Within r2SCAN+rVV10, LiCuMgSiSe4 (I-4, No. 82) is found to have a bulk elastic modulus of 53 GPa.
HgCd2ZnSe4(102) (I-42m, No. 121) was studied in the study of adsorption in HSE06+D4 (starting from r2SCAN's structures), where its adsorption energy of oxygen from HSE06 with the D4 dispersion correction equals 2.31 eV, its adsorption energy of sulfur from HSE06 with the D4 dispersion correction equals 0.71 eV and its HSE06-D4 adsorption energy of O relative to that of S equals 1.60 eV.
Hf5Si3N(10-10) (P6_3/mcm, No. 193) was studied in DFT-r2SCAN, where its work function φ equals 4.4 eV.
RbHf3ZrN5 (R3m, No. 160) was studied in DFT-r2SCAN, where its elastic shear modulus equals 102 GPa and its Young's modulus (Y) equals 256 GPa.
Cd15SnGe16N32 (P1, No. 1) was studied in r2SCANh, where its calculated energy gap equals 0.9 eV.
Within DFT-PBEsol, Mo3N4 (Pm-3m, No. 221) is found to have an elastic shear modulus of 142 GPa and a Young's modulus (Y) of 375 GPa.
Within DFT-r2SCAN, Ac2TiO5 (Pnma) is found to have a crystal density of 7.24 g cm⁻³, an energy relative to competing phases of 42 meV atom⁻¹ and a cohesive energy Ec of 6.85 eV atom⁻¹.
Within the study of a defect (r2SCAN, against HSE06's band edges, with one trapped carrier's self-interaction removed), a carbon-on-nitrogen substitution (C_N) in Zn3Ga4Al3Ge3N13 (P6_3, No. 173) is found to have a defect formation energy E_f (EF at midgap, most favorable chemical potentials) of 1.08 eV.